DFT results

Cu5Sn2Te7 (C2) was studied in r²SCAN+rVV10, where its theoretical band gap with SOC equals 0.00 eV.